Computed values

optB88-vdW//r2SCAN+rVV10 gives the reaction Ru(EtCp)2 → C14H17Ru* + H* (by C-H scission; Ru(EtCp)2 = bis(ethylcyclopentadienyl)ruthenium) at a full inhibitor layer of pivalic acid (bound by tBuCOOH → C5H9O2* + ½ H2; 3.8 per nm²), less one molecule per cell, on bare Ru(0001) (1.57 nm² cell) (remark: not checked against measurements; the inhibitors move aside, over an unknown barrier) a reaction energy before product desorption, relative to the separated reactants of -0.29 eV.
rev-vdW-DF2 gives dissociation of adsorbed CH₃N(CH₃)CHC(CH₂)O into adsorbed CH₃N(CH₂)CHC(CH₂)O and an adsorbed H atom on Ni-terminated δ-Ni₂Si(100) (axes b < a < c) (remark: not checked against measurements) a reaction energy for separately adsorbed reactants and products of 0.37 eV.
ωB97M-V//r2SCAN+rVV10 predicts that the reaction N-H* + AlCl3 → N-AlCl2* + HCl on amorphous Si3N4 with 4.3 NH2 and 4.3 NH per nm² (1.16 nm² cell) (remark: not checked against measurements; its edge-sharing tetrahedra may be unusually reactive; one patch of a glass that a learned potential made; the adsorbed by-product has given its proton to another atom; the slab has a lower form) has a reaction energy before product desorption, relative to the separated reactants of -1.85 eV and a desorption energy of the gaseous by-product of 0.81 eV.
r2SCAN+rVV10 gives the reaction O-H* + O-SiH3* → (O)2SiH2* + H2 (later ligand exchange; following O-H* + SiH3(NiPr2) → O-SiH3* + HNiPr2; the grafted Si is bonded to one O of the surface) on amorphous InGaZnO₄ with an areal OH density of 6.9 groups/nm² (slab model with a 1.16 nm² lateral cell) (remark: not checked against measurements; may be largely strain; one patch of a glass that a learned potential made) a reaction energy with products at infinite separation of -0.75 eV, an energy of reaction to the adsorbed products (desorption not included) of -0.83 eV and a desorption energy of the gaseous product of 0.08 eV.
optB88-vdW//rev-vdW-DF2 predicts that the surface reaction Ta(NH₃)Cl₃(a) → Ta(NH₂)Cl₃(a) + H(a) on the N termination of ε-TaN(101̄1) (remark: this method puts whole depositions too far uphill) has a reaction energy for separately adsorbed reactants and products of -1.28 eV.
rev-vdW-DF2//r2SCAN+rVV10 predicts that the reaction SiH4(g) → SiH3* + H* (dissociative adsorption; SiH3 goes to the Ga adatom and H to the Ga rest atom) at an adatom and the nearest rest atom (bare Ga and bare Ga) on clean GaN(0001) 2x2, Ga adatom model (slab model with a 1.05 nm² lateral cell) (remark: not checked against measurements; other bonds change too; the product isn't quite the equation's) has an E_rxn (product vs. separated reactants) of -1.18 eV.
r2SCAN+rVV10 gives the reaction MoCl5 → MoCl5* (between the inhibitors) at a full inhibitor layer of trimethoxy(propyl)silane (bound by Si(nPr)(OMe)3 → SiC6H15O3* + ½ H2; 1.8 per nm²) on bare Pt(111) (1.67 nm² cell) (remark: not checked against measurements; the inhibitors move aside, over an unknown barrier) a reaction energy before product desorption, relative to the separated reactants of -1.88 eV.
rev-vdW-DF2 on r2SCAN+rVV10 geometries gives the reaction Sn-O + HF → Sn-F + H-O of one molecule with one Sn-O bond in amorphous-phase SnO₂ (for cleavage of one 1.93 Å bond selected for a low transition-state energy, where the attacked Sn has 5 O neighbors and the departing O has 2 Sn neighbors, with an Sn–O–Sn angle of 141°) (remark: the same calculation in r2SCAN+rVV10 missed its lab check on reaction energies; a learned potential made the glass; other bonds change too; the search is unsure in glasses with a metal; the molecule falls apart with no barrier; the attacked bond doesn't fully break) a reaction energy relative to the gas-phase molecule and the pristine glass (negative = exothermic) of -1.24 eV.
r2SCAN+rVV10 predicts that the etch step (*Si)2(*SiF)SiF + F2(g) → (*Si)2SiF2 + *SiF2 (F2 breaking the Si-Si dimer bond; biaxially strained by +2%) on Si(100)-(2×1), with one F on each dimer atom (1.23 nm² cell) (remark: not checked against measurements) has an energy of reaction (infinitely separated reactants to product) of -8.64 eV.
rev-vdW-DF2 predicts that the surface reaction CHCHO_ads → CHCO_ads + H_ads on single-crystal Mo(111) (remark: not checked against measurements) has a reaction energy for separately adsorbed reactants and products of -0.50 eV.
r2SCAN+rVV10//rev-vdW-DF2 predicts that splitting of CH₃NH₂* into co-products CH₃* and NH₂* on the (111) face of copper (remark: not checked against measurements) has a reaction energy for separately adsorbed reactants and products of 0.40 eV.
rev-vdW-DF2 predicts that the reaction SiCl* + H* → HCl* + Si* on Si-terminated tetragonal WSi2(112) (remark: not checked against measurements) has a reaction energy for separately adsorbed reactants and products of 1.27 eV.
r2SCAN+rVV10 predicts that the reaction SiMe3(NMe2) → SiMe3* + NMe2* (SiMe3(NMe2) = (dimethylamino)trimethylsilane) on (0001) surface of wurtzite CoO bearing 5.7 bridging OH groups per square nanometre, representing cobalt native oxide (1.40 nm² of surface per supercell) (remark: not checked against measurements) has a reaction energy before product desorption, relative to the separated reactants of -1.03 eV.
rev-vdW-DF2 predicts that the surface reaction PF₂_ads → PF_ads + F_ads on single-crystal Co(0001) (remark: not checked against measurements) has a reaction energy for separately adsorbed reactants and products of -0.10 eV.
r2SCAN+rVV10//rev-vdW-DF2 gives the reaction EtCpH* → (EtCp)* + H* on Al/Ni-terminated NiAl(110) (EtCpH: 1-ethylcyclopentadiene) (remark: not checked against measurements) a reaction energy for separately adsorbed reactants and products of -0.42 eV.
HSE06-D3(BJ)//r2SCAN+rVV10 predicts that the reaction Ge-H* + AsH3 → Ge-AsH2* + H2 on Si₀.₅Ge₀.₅(100)-2×1 surface with one hydrogen atom bonded to each end of every dimer (1.22 nm² of surface per supercell) (remark: not checked against measurements; one random arrangement of the alloy) has a reaction energy before product desorption, relative to the separated reactants of -0.67 eV, a reaction energy from the separated reactants to the separated products of -0.61 eV and a desorption energy of the gaseous by-product of 0.06 eV.